Computed values

Within LAK on r²SCAN geometries, a Ga atom (bonded to 4 O; 3.85 Å from the defect) (the higher in coupling of 2 such) at interstitial H (charge -1; as a hydroxyl; nearest metals Ga at 2.4 Å, Ga at 2.5 Å, Zn at 2.5 Å, Zn at 2.7 Å and In at 2.9 Å) in amorphous InGaZnO4 of low density (5.53 g/cm³) (remark: such values missed their lab check; a learned potential made the glass; metals trap two of the electrons, and in HSE06 such forms are almost never as stable as charge +1; includes a lasting rearrangement of the glass) is found to have a quadrupole interaction constant C_Q of the ⁷¹Ga nucleus of 13.9 MHz.